First-principles data

Zr3MoN4 (Cmmm), uniaxial strain ∥ [010]: +1.5%; DFT-PBEsol; lattice constant a: 6.284 Å; unit-cell parameter b: 9.108 Å; c lattice constant: 3.185 Å; density ρ: 7.756 g cm⁻³; average nearest-neighbor distance: 2.237 Å; minimum first-shell coordination distance d_min of N: 2.237 Å
Ba2SnTiO6 (Amm2); DFT-PBE; frequency of the lowest Γ-point optical mode (negative values denote imaginary frequencies): 90.62 cm-1; mean high-frequency relative permittivity: 5.010
HfGa4 (Im-3m); DFT (r2SCAN); DOS near EF (about ±0.4 eV): 0.774 states/eV per atom
VSe2, nanosheet, isotropic in-plane strain of +2.4%; hybrid DFT (HSE06) (remark: not the ground state; doubtful); net magnetization: 0.36 μB/atom
LaY2ScO6 (R3), -2% uniaxial strain along [11-20]; DFT (LDA); calculated minimum direct band gap: 4.523 eV
ScTiCu2 (P4/mmm), -3.6% isotropic strain within the (001) plane; DFT-PBEsol; strain component in the direction normal to (001): 4.688 %
TaTiC2 (R-3m), +2.4% uniaxial strain along [1-100]; DFT-PBE; DOS near EF (about ±0.2 eV): 0.303 states/eV per atom; average electron speed at the Fermi level: 6.489 10⁵ m/s; E_strained − E_unstrained: 8.996 meV/atom; axial stress under uniaxial loading (tensile positive): 11.36 GPa
GeSi3O8 (P321), -2% isotropic strain within the (0001) plane; HSE06@PBE; calculated minimum direct band gap: 6.544 eV
ScCu2GaO4 (P-3m1); DFT-PBE (remark: doubtful); hole effective mass (harmonic mean over directions): 1.143 mₑ
InAl3SbAs3 (R3m); MACE-MPA-0 (machine-learned potential); bulk modulus K: 61 GPa
AuCo4GaS8 (F-43m); B3LYP; calculated bandgap energy: 1.86 eV
Ga8P3As5 (Amm2); DFT-PBEsol; me*: 0.06 mₑ